Computed values

r2SCAN predicts that MgFeIn4 (space group Pmma) has a 3d-projected local density of states at the Fermi level per eV per iron atom of 0.74, a 5s-projected local density of states at the Fermi level per eV per indium atom of 0.048 and a 5p-projected local density of states at the Fermi level per eV per indium atom of 0.21.
r2SCAN predicts that BaNiZn (space group Pnma) has a 5d-projected local density of states at the Fermi level per eV per barium atom of 0.41, a 3d-projected local density of states at the Fermi level per eV per nickel atom of 0.32 and a 3d-projected local density of states at the Fermi level per eV per zinc atom of 0.005.
r2SCAN predicts that Y4Pd3Al16 (space group P4/mmm) has a 4d-projected local density of states at the Fermi level per eV per yttrium atom of 0.32, a 4d-projected local density of states at the Fermi level per eV per palladium atom of 0.085 and a 3p-projected local density of states at the Fermi level per eV per aluminum atom of 0.13.
r2SCAN+rVV10 gives Ca4RhCuZn2 (space group P-6m2) a 3d-projected local density of states at the Fermi level per eV per calcium atom of 0.52, a 4d-projected local density of states at the Fermi level per eV per rhodium atom of 0.37, a 3d-projected local density of states at the Fermi level per eV per copper atom of 0.073 and a 3d-projected local density of states at the Fermi level per eV per zinc atom of 0.010.
r2SCAN+rVV10 predicts that Ba2AuUS5 (space group Cmc21) has a 5d-projected local density of states at the Fermi level per eV per barium atom of 0.043, a 5d-projected local density of states at the Fermi level per eV per gold atom of 0.42, a 6d-projected local density of states at the Fermi level per eV per uranium atom of 0.11, a 5f-projected local density of states at the Fermi level per eV per uranium atom of 1.56 and a 3p-projected local density of states at the Fermi level per eV per sulfur atom of 0.18.
r2SCAN+rVV10 gives LaY2Bi3 (space group Immm) a 5d-projected local density of states at the Fermi level per eV per lanthanum atom of 0.13, a 4f-projected local density of states at the Fermi level per eV per lanthanum atom of 0.031, a 4d-projected local density of states at the Fermi level per eV per yttrium atom of 0.12, a 6s-projected local density of states at the Fermi level per eV per bismuth atom of 0.00 and a 6p-projected local density of states at the Fermi level per eV per bismuth atom of 0.079.
r2SCAN predicts that Nd3Pt7Sb4 (space group C2/m) has a 5d-projected local density of states at the Fermi level per eV per neodymium atom of 0.45, a 5d-projected local density of states at the Fermi level per eV per platinum atom of 0.35, a 5s-projected local density of states at the Fermi level per eV per antimony atom of 0.037 and a 5p-projected local density of states at the Fermi level per eV per antimony atom of 0.42.
r2SCAN predicts that Pd3Pb2As (space group Cmc21) has a 4d-projected local density of states at the Fermi level per eV per palladium atom of 0.19, a 6s-projected local density of states at the Fermi level per eV per lead atom of 0.076, a 6p-projected local density of states at the Fermi level per eV per lead atom of 0.30, a 4s-projected local density of states at the Fermi level per eV per arsenic atom of 0.037 and a 4p-projected local density of states at the Fermi level per eV per arsenic atom of 0.31.
r2SCAN predicts that Y6PdZn5 (space group Immm) has a 4d-projected local density of states at the Fermi level per eV per yttrium atom of 0.97, a 4d-projected local density of states at the Fermi level per eV per palladium atom of 0.13 and a 3d-projected local density of states at the Fermi level per eV per zinc atom of 0.015.
r2SCAN predicts that Fe2Rh5Al (space group Pbam) has a 3d-projected local density of states at the Fermi level per eV per iron atom of 0.27, a 4d-projected local density of states at the Fermi level per eV per rhodium atom of 0.72 and a 3p-projected local density of states at the Fermi level per eV per aluminum atom of 0.13.
r2SCAN gives Sr3Pt2Al9 (space group Immm) a 4d-projected local density of states at the Fermi level per eV per strontium atom of 0.52, a 5d-projected local density of states at the Fermi level per eV per platinum atom of 0.18 and a 3p-projected local density of states at the Fermi level per eV per aluminum atom of 0.31.
r2SCAN predicts that HfIrPdZn (space group F-43m) has a 5d-projected local density of states at the Fermi level per eV per hafnium atom of 0.57, a 5d-projected local density of states at the Fermi level per eV per iridium atom of 0.43, a 4d-projected local density of states at the Fermi level per eV per palladium atom of 0.28 and a 3d-projected local density of states at the Fermi level per eV per zinc atom of 0.009.
r2SCAN predicts that Sr2Au (space group Pnnm) has a 4d-projected local density of states at the Fermi level per eV per strontium atom of 0.53 and a 5d-projected local density of states at the Fermi level per eV per gold atom of 0.018.
r2SCAN predicts that CoMn5S8 (space group F-43m) has a 3d-projected local density of states at the Fermi level per eV per cobalt atom of 0.85, a 3d-projected local density of states at the Fermi level per eV per manganese atom of 0.36 and a 3p-projected local density of states at the Fermi level per eV per sulfur atom of 0.31.
r2SCAN gives Pd4Pt4Au (space group I4/mmm) a 4d-projected local density of states at the Fermi level per eV per palladium atom of 1.31, a 5d-projected local density of states at the Fermi level per eV per platinum atom of 1.55 and a 5d-projected local density of states at the Fermi level per eV per gold atom of 0.45.
r2SCAN predicts that SrCoGa6 (space group P4/mmm) has a 4d-projected local density of states at the Fermi level per eV per strontium atom of 0.31, a 3d-projected local density of states at the Fermi level per eV per cobalt atom of 0.94, a 4s-projected local density of states at the Fermi level per eV per gallium atom of 0.030 and a 4p-projected local density of states at the Fermi level per eV per gallium atom of 0.26.